First-principles data

r2SCAN ΔSCF on r2SCAN+rVV10 geometries run on bare β-Ga2O3(010), surface Ga atom (bonded to 3 O, and to Cl of the adsorbate; 0.1 Å below the adsorbate-free surface's top heavy atom; Ga-O 1.76 to 1.87 Å, Ga-adsorbate Cl 2.36 Å) beside reacted SiMe3Cl (split into C3H9Si (on O) and Cl (on Ga)), coverage 0.73 per nm² (remark: its lab check passed, but had no case like this; the surface is metastable, as it has a lower form; other products may be lower) finished: gallium 2p3/2 core-electron binding energy shift (ΔCEBE) from the same level in the substrate = 0.10 eV, Ga 2p3/2 CLS in the initial-state approximation, relative to the substrate peak = 0.17 eV, final-state (screening) contribution to the Ga 2p3/2 binding energy shift from the substrate line = -0.07 eV
PBEsol ΔSCF on r2SCAN+rVV10 geometries run on clean (110)-oriented In₀.₅Ga₀.₅As surface, surface Ga atom (bonded to 3 As, and to O of the adsorbate; 0.6 Å below the adsorbate-free surface's top heavy atom) beside intact adsorbed acetylacetone (enol), at a coverage of 0.69/nm² (remark: its lab check passed, but had no case like this; the alloy is an ordered stand-in) finished: gallium 2p3/2 core-electron binding energy shift (ΔCEBE) from the same level in the substrate = 0.16 eV
r2SCAN ΔSCF on r2SCAN+rVV10 geometries run on bare GaN(10-10), surface Ga atom (bonded to 3 N, and to O of the adsorbate; level with the adsorbate-free surface's top heavy atom) beside intact adsorbed CoCp(CO)2, coverage 1.01 per nm² (remark: its lab check passed, but had no case like this) finished: gallium 2p3/2 core-electron binding energy shift (ΔCEBE) from the same level in the substrate = 0.50 eV, Ga 2p3/2 CLS in the initial-state approximation, relative to the substrate peak = 0.34 eV, final-state (screening) contribution to the Ga 2p3/2 binding energy shift from the substrate line = 0.16 eV